Calculated properties

We ran r2SCAN+D3(BJ) on intermetallic Ta<sub>2</sub>AgAl<sub>5</sub> (P4/mmm) (on the lattice of Ta2CuAl5) and found that its mean density of states in a window of roughly ±0.2 eV centred on E<sub>F</sub> is 0.479 states/eV per atom.